| compound | space group | system | functional | remark | result |
|---|---|---|---|---|---|
| 5-fold site on the GaF3(01-12) surface | - | top Ga atom (originally bonded to 5 F) carrying 3 acac (the surface has 3 F fewer), 2.01 nm² cell | r²SCAN+rVV10 | a state may be metastable | Bader atomic charge of Ga 2.19 e; sum of the Bader charges of the ligands -1.82 e; displacement of the Ga atom toward the vacuum 1.31 angstrom; shortest surface bond of the Ga atom 1.88 angstrom; number of bonds still linking the Ga atom to the surface 3 |
| wurtzite ZnO | P63mc | Ga on Zn's site | DFT (r2SCAN) | - | Bader charge of the Ga atom in charge state +1 1.92 e |
| fluorine-passivated β-Ga2O3(010) with 11.6 fluorine atoms per nm² | - | top Ga atom (originally bonded to 3 F and 2 O) carrying 1 hfac (the surface has 1 F fewer), 1.37 nm² cell | r²SCAN+rVV10 | a state may be metastable; the surface is metastable, as it has a lower form | Bader atomic charge of Ga 2.10 e; sum of the Bader charges of the ligands -0.62 e; displacement of the Ga atom toward the vacuum 0.11 angstrom; shortest surface bond of the Ga atom 1.89 angstrom; number of bonds still linking the Ga atom to the surface 4 |
| TiZrPb2O6 | R3m, no. 160 | gallium replacing lead, on the 3a site with 9 O neighbours at a mean 2.77 Å | DFT (r2SCAN) | - | Bader charge of the Ga atom in charge state +1 1.88 e; Bader charge of the Ga atom in charge state -1 0.74 e |
| Si2CN4 | Aea2, no. 41 | gallium replacing silicon | DFT (r2SCAN) | this charge state isn't settled | Bader charge of the Ga atom in charge state -3 1.80 e |
| h-BN | P63/mmc, no. 194 | gallium replacing boron | r²SCAN+rVV10 | - | Bader charge of the Ga atom in charge state 0 1.72 e; Bader charge of the Ga atom in charge state -2 1.17 e |
| bixbyite Sc2O3 | - | gallium replacing scandium, on the 8a site with 6 O neighbours at a mean 2.12 Å | DFT (r2SCAN) | - | Bader charge of the Ga atom in charge state 0 2.00 e; Bader charge of the Ga atom in charge state -2 0.78 e |